DFT results

| Formula | Space group | System | Method | Remark | Relative energy E_rel vs. the C2/m (form 1) polymorph [meV per atom] |
|---|---|---|---|---|---|
| monoclinic CrAsS4 | C2/m | started as C2 | DFT (LDA) | doubtful: it includes the strain energy of another functional's geometry | 0.120 |